First-principles data

With transition-state theory on HSE06-D3(BJ)//r2SCAN+rVV10, we obtain for methoxo(methyl)bis(methylcyclopentadienyl)hafnium adsorbed on a full inhibitor layer of bis(dimethylamino)dimethylsilane (bound by SiMe2(NMe2)2 + H* → SiC4H12N* + C2H7N; 2.1 per nm²), less one molecule per cell, on amorphous SiO2 surface with an OH density of 4.1 nm⁻² (1.45 nm² supercell) (remark: not checked against measurements; one patch of a glass that a learned potential made; the reference layer relaxed to a lower form; the slab has a lower form; with estimated vibrations) an Arrhenius activation energy of molecular desorption at 250 °C of 0.91 eV, a log10 of the first-order rate constant for molecular desorption in s⁻¹ at 150 °C of 7.8, a log10 of the first-order rate constant for molecular desorption in s⁻¹ at 250 °C of 10.0 and a log10 of the first-order rate constant for molecular desorption in s⁻¹ at 350 °C of 11.3. Calculations on tris(acetylacetonato)ruthenium adsorbed on a-Si3N4 slab terminated by NH2 (4.3 nm⁻²) and NH (4.3 nm⁻²) (2.33 nm² supercell) with transition-state theory on r2SCAN+rVV10 (remark: not checked against measurements; one patch of a glass that a learned potential made; the slab has a lower form) yield an Arrhenius activation energy of molecular desorption at 250 °C of 1.08 eV, a log10 of the pre-exponential factor for molecular desorption in s⁻¹ at 250 °C of 20.3, a log10 of the first-order rate constant for molecular desorption in s⁻¹ at 150 °C of 7.5, a log10 of the first-order rate constant for molecular desorption in s⁻¹ at 250 °C of 10.0, a log10 of the first-order rate constant for molecular desorption in s⁻¹ at 350 °C of 11.6 and a log10 of the first-order rate constant for molecular desorption in s⁻¹ at 450 °C of 12.8.